- Cu2IrO3 (C2/m), compare: mixture: DFT (PBE) volume in PBE 12.20 Å³ per atom, formation energy in PBE -0.477 eV per atom, largest moment on an atom in PBE 0.60 μB
- CsInTe3 (P21/c), compare: mixture: DFT (PBE) volume in PBE 46.84 Å³ per atom, formation energy in PBE -0.581 eV per atom
- Sc3Pt2 (R-3), compare: structure: DFT (PBE) volume in PBE 20.42 Å³ per atom, formation energy in PBE -1.034 eV per atom
- NbRhGe (Pnma), compare: elements: DFT (PBE) volume in PBE 15.65 Å³ per atom, formation energy in PBE -0.618 eV per atom